Simulation summary

Within PBE+D4, GaB3As4 (P-43m) is found to have an E_mix (ref. GaAs and BAs, both F-43m) of 177.6 meV/atom.